Calculated properties

* Si-H bond scission in Si(OSiH3)(SiH3)2-H by water, helped by H3PO4, in aqueous solution (cluster model of native silicon oxide), microsolvated by 3 extra waters, 1 mol/L etchant, associative route: ωB97M-V/SMD//B3LYP-D4 (remark: this method missed its lab check; in ωB97M-V/SMD it lies below a neighboring minimum, so is no barrier from that side) Gibbs energy of the second transition state relative to the separated reactants (2 H transfers, 25 °C) 87.8 kJ/mol